Simulation summary

Compound  Space group  Case  Theory  Remark  Result
indium gallium zinc oxide (ZnInGaO₄)  R3m, #160  P incorporated on the Zn sublattice, modeled as ordered, net charge +3 per defect, ignoring phonon scattering by free carriers, mean over all directions  HSE06 (partly with r²SCAN force constants) + T-matrix and Boltzmann transport  the same calculation in r2SCAN missed its lab check on dopants that give free carriers; the defect's scattering is probably a little low; the real, disordered material conducts heat much less well  defect concentration giving ΔκL/κL,0 = −10% at 300 K 1.6e+19 cm⁻³; defect concentration giving ΔκL/κL,0 = −50% at 300 K 3.3e+20 cm⁻³
amorphous indium-gallium oxide (2:1 In:Ga)  -  Ga atom (bonded to 4 O; 3.12 Å from the defect) at an O vacancy holding one H (charge -1; as H on metal; the missing O was bonded to 2 In and 1 Ga; nearest metals Ga at 1.6 Å, In at 1.9 Å, In at 2.4 Å, In at 3.1 Å and Ga at 3.1 Å)  r2SCAN meta-GGA  such values missed their lab check; a learned potential made the glass; metals trap two of the electrons, and in HSE06 such forms are almost never as stable as charge +1  C_Q(⁷¹Ga) -16.7 MHz; EFG asymmetry parameter η 0.67
α-alumina  R-3c, #167  Ir incorporated on the Al sublattice, charge -2, spin 1, about C3 symmetry, nucleus: O with 4 Al at 1.84 to 2.00 Å, 4.87 Å from the atom with the most spin, mean of 3 alike  HSE06 hybrid DFT  this charge is never the stable one  ¹⁷O isotropic hyperfine coupling constant -1.63 MHz; ¹⁷O anisotropic hfi parameter (A∥ − a)/2 -0.33 MHz; eQV_zz/h at the ¹⁷O nucleus 3.09 MHz; EFG asymmetry parameter η 0.43; integrated spin magnetization in the atom's Voronoi volume 0.004 electrons; Np↑ − Np↓ in the atom's PAW sphere 0.002 electrons
reaction Rh(MeCp)(chd)* → Rh(cyclo[C(CH2)CHCHCHCH])(chd)* + H* on Rh(100)  -  chd: 1,3-cyclohexadiene  harmonic transition-state theory on rev-vdW-DF2  this method missed its lab check on barriers  log10 of the probability of reaction per surface impingement from the gas at 300 °C 0.0
(CH₃)₃CNH₂* → CH₃C(CH₂)(CH₃)NH₂* + H* on Mo(110) precovered with 5.3 Br/nm²  -  simulation cell of 1.12 nm² in the surface plane  harmonic transition-state theory on optB88-vdW//rev-vdW-DF2  the same calculation in rev-vdW-DF2 missed its lab check on clean surfaces' barriers; the layer rearranges into a higher form than its reference, and a lower one may exist; may be too fast, as any rise to the separated fragments isn't counted  lg(k_fwd/s⁻¹) at 200 °C 4.3; lg(k_fwd/s⁻¹) at 300 °C 5.7; lg(k_fwd/s⁻¹) at 400 °C 6.8
Si₅₂N₅₆H₁₆ model of Si-rich a-SiN:H with 13% hydrogen content  -  reaction Si-H + HCl → Si-Cl + H2 of one molecule with one Si-H bond, for a 1.48 Å Si–H bond picked as representative, Si environment 1 H + 2 N + 1 Si, leaving H attached to 1 Si  r²SCAN+rVV10  this method missed its lab check on reaction energies; the glass is a bond-switching model  ΔEr (free gas + empty glass → reacted glass + free gaseous byproduct, < 0 if favorable) -0.35 eV
gas-phase reaction Mo(cyclo[CH2CHCHCHCHCHCH])(CO)2 + Si(OH)(NH2)3 → MoH(cyclo[CH2CHCHCHCHCHCH])(OSi(NH2)3)(CO)2  -  second reactant: a molecular model of a silanol on nitride; surface modeled: silicon nitride  PW6B95-D3(BJ)//ωB97X-D3(BJ)  not checked against measurements  ΔH‡ (298 K, singlet path, vs. separated reactants) 8.0 kJ mol⁻¹
amorphous indium-gallium oxide (3:1 In:Ga)  -  In atom (bonded to 5 O and 1 H; to 6 O without the defect; 2.09 Å from the defect) at interstitial H (charge -1; as H on metal; nearest metals In at 1.7 Å, In at 2.1 Å, In at 2.9 Å, Ga at 3.0 Å and In at 3.6 Å)  HSE06 on r²SCAN geometries  such values missed their lab check, which had only other elements; a learned potential made the glass; usually not the lowest form at this charge; includes a lasting rearrangement of the glass  C_Q (e²qQ/h) of ¹¹⁵In 203 MHz